| crystal | case | theory | remark | initial-state part of the Mo 3d shift (relative to the mean line inside the monolayer MoS2 without the defect) [eV] |
|---|---|---|---|---|
| non-crystalline SiO2 on top of a single MoS2 monolayer | Mo atom (bonded to 5 S at 2.36 to 2.37 Å; 2.4 Å from the defect's centre; 2.9 Å into the monolayer MoS2 from the other interface) at an S vacancy (charge +1; spin moment 1 μB; 1.5 Å into the monolayer MoS2 from the interface) in a stack | PBEsol ΔSCF on HSE06+D3(BJ) geometries | atoms' shifts narrowly missed their lab check; one small model of the interface; includes a wider rearrangement of the stack; atoms move off their sites | 0.36 |